First-principles data

Calculations on In4Se3 (Pnnm) with an independent-particle absorption spectrum (r2SCAN, shifted to HSE06's gap) yield a computed offset of the absorption edge above Eg of 0.04 eV, a birefringence at 589 nm of 0.594 and an index of refraction at 589 nm of 4.15.
With r2SCAN+rVV10, we obtain for a (0001)-oriented Bi3TeS2 surface (P-3m1) a surface energy of 0.1 J/m².
Calculations on the (01-18) surface of CdInPS (R3m) with r2SCAN meta-GGA yield a surface energy of 0.6 J/m².
With r2SCAN meta-GGA, we obtain for Ho3Zr2Sn3 (P6_3/mcm) a cell volume per atom of 25 Å^3/atom.
With r2SCAN meta-GGA, we obtain for the (-113) surface of MgNi3O6 (P-1) a surface energy of 0.9 J/m².
With HSE06 hybrid DFT, we obtain for MgCd2O3 (Cmc2_1) a computed Eg of 2.3 eV.
With a learned potential, harmonic, on a structure that the potential relaxed and DFT didn't, we obtain for SrGeO3 (P-1) a lowest zone-center optical phonon frequency (MLIP, imaginary shown as negative) of 44 cm^-1, an ω_max(Γ) (MLIP, no LO-TO splitting) of 920 cm^-1, a lowest vibrational wavenumber among modes that double the unit cell (machine-learned force field, negative when imaginary) of 30 cm^-1, a most negative phonon frequency (MLIP, 0 if no imaginary modes) of 0 cm^-1, a MLIP maximum phonon frequency of 929 cm^-1 and an average phonon frequency from a machine-learning interatomic potential of 360 cm^-1.
Calculations on Ag2CdSiTeSe3 (Cm) with r2SCAN+rVV10 yield a cell volume per atom of 27 Å^3/atom.
Calculations on Mg3Fe2O7 (Cmc2_1) with harmonic phonons in HSE06 (with PBEsol+U's Born charges) yield a HSE06 mean phonon frequency ⟨ω⟩ of 382 cm^-1, a HSE06 zero-point energy of 71.0 meV/atom, a HSE06 frequency of the lowest cell-doubling zone-boundary mode (imaginary modes shown as negative) of 69 cm^-1, a highest HSE06 phonon frequency of 756 cm^-1, a per-axis RMS thermal displacement of Mg atoms at 0 K from HSE06 of 0.053 Å and a ⟨F⟩_Mg (HSE06) of 146.7 N/m.
With r2SCAN, harmonic, we obtain for ordered Mg0.4Cd0.6Se (I-4m2) a minimum optical phonon frequency at q = 0 (r2SCAN, imaginary given as negative) of 37 cm^-1, a max. phonon frequency at q = 0 (r2SCAN, without NAC) of 316 cm^-1, a lowest r2SCAN phonon frequency at zone-boundary points q = G/2 (negative if imaginary) of 23 cm^-1, a frequency of the leading phonon instability in r²SCAN (negative, 0 if no mode is unstable) of 0 cm^-1, a highest lattice vibrational frequency from the r2SCAN meta-GGA of 316 cm^-1 and a r2SCAN phonon frequency averaged over all modes of 149 cm^-1.
Calculations on LiMg2GaSe4 (Pmn21) (temperature: 900, bands: hse06, carriers: holes, doping: 19) with strained cells' stresses (r2SCAN+rVV10) yield a longitudinal elastic constant supplied to AMSET of 68 GPa.
With r2SCAN meta-GGA, we obtain for VS (P6_3/mmc) a total magnetic moment per atom of 0.0 μB per atom.
With Meep, on r2SCAN, we obtain for cubic perovskite BaNbO3 (Pm-3m) a WGP extinction ratio at 365 nm of 0.7 dB and a transmission of the wire grid at 365 nm of 92 %.
Calculations on Sc4Bi3Se (Cmmm) with r2SCAN+rVV10 yield a cell volume per atom of 25 Å^3/atom.
Calculations on BaS3 (P-42_1m) with r2SCAN meta-GGA yield a phononic thermal conductivity κph parallel to the crystallographic a axis at 300 K from the BTE at the r2SCAN level of 1.83 W/mK, a b-axis lattice thermal conductivity at 300 K from the Boltzmann transport equation with r2SCAN of 1.83 W/mK, a c-axis lattice thermal conductivity at 300 K from the Boltzmann transport equation with r2SCAN of 1.68 W/mK, a Λ at κ_cum/κL = 0.5 (r2SCAN phonon BTE, 300 K) of 29.7 nm, an isotope-pure κph at T = 300 K, averaged over directions (BTE, r2SCAN) of 1.78 W/mK and a τ_4ph⁻¹/τ_tot⁻¹ for heat-carrying modes (r2SCAN-BTE, T = 300 K) of 8.9 %.
With Boltzmann equation in PET-OMat, on a structure that the potential relaxed and DFT didn't, we obtain for V2Si2O7 (P-1) (temperature: 300) an average phonon linewidth-to-frequency ratio at 300 K from the Boltzmann transport equation with a machine-learned interatomic potential of 2.08 %, a coherence (tunnelling) conductivity normalised to total κL at 300 K (BTE, MLIP force constants) of 5.19 %, a four-phonon scattering fraction for heat-carrying phonons at 300 K (BTE, MLIP) of 7.4 % and a phonon mean free path at 50% cumulative lattice thermal conductivity at 300 K (BTE, machine-learning potential) of 31.2 nm.